Computed values

formula, space group, theory, result
tetragonal MgGa2Al, "P4/mmm, no. 123", r²SCAN, ratio of absorption cross-section to particle volume for a small sphere suspended in water at wavelengths of 400 to 700 nm 4.0 μm²/μm³; ratio of absorption cross-section to particle volume for a small sphere suspended in water at wavelengths of 700 to 1350 nm 1.3 μm²/μm³
monoclinic AgAsSe3F6, "C2/m, no. 12", r²SCAN+rVV10, mean atoms-in-molecules (AIM) charge on Ag 0.55 e; mean atoms-in-molecules (AIM) charge on As 3.25 e; mean atoms-in-molecules (AIM) charge on Se 0.14 e; mean atoms-in-molecules (AIM) charge on F -0.70 e
orthorhombic Pr4C2Cl5, "Immm, no. 71", r²SCAN, K_0 40 GPa
monoclinic NiN2Se2, "C2/m, no. 12", r²SCAN + SOC, SOC-corrected r2SCAN band gap 0.00 eV
orthorhombic FrAsS3, "Immm, no. 71", r²SCAN+rVV10, CBM effective mass 1.30 mₑ
monoclinic Y8PdAg2, "C2/m, no. 12", r²SCAN, average atomic basin volume of yttrium from Bader analysis 22.4 Å³; average atomic basin volume of palladium from Bader analysis 43.0 Å³; average atomic basin volume of silver from Bader analysis 41.0 Å³
Er(IO3)3, P21/c, r²SCAN, elastic stiffness C44 22.0 GPa; elastic stiffness C55 36.0 GPa; elastic stiffness C66 16.3 GPa; elastic stiffness C15 7.3 GPa; elastic stiffness C25 1.9 GPa; elastic stiffness C35 2.8 GPa
monoclinic Sr6Rh2NI3, "C2/m, no. 12", r²SCAN+rVV10, d_NN(Sr–N) 2.67 Å; d_NN(Sr–Rh) 2.93 Å; d_NN(Sr–I) 3.41 Å